Computed values

Crystal & Case & Method & Remark & Apparent activation energy relative to the gas-phase reactant [eV] \\
\hline
reaction Rh(EtCp)(cod)* → Rh(EtCp)* + cod* on Rh(111) precovered with 1.3 (EtCp) per nm² & 1.57 nm² cell, cod: 1,5-cyclooctadiene & r2SCAN+rVV10//rev-vdW-DF2 & the same calculation in rev-vdW-DF2 missed its lab check on clean surfaces' barriers; any barrier to entering the layer is left out; DFT didn't follow the whole path; the slab's lower magnetic state isn't used & -0.01 \\